DFT results

LaFe4Al8 [I4/mmm] / r²SCAN / E_f -0.34 eV/atom
TiZrPbRaO6 [P4mm, No. 99] / r2SCAN shifted to the HSE06 gap / zero-frequency electronic refractive index 2.20 / electronic dielectric constant 4.85 / index of refraction at 589 nm 2.26 / Δn (long-wavelength limit) 0.004 / birefringence at 589 nm 0.010 / V-number 27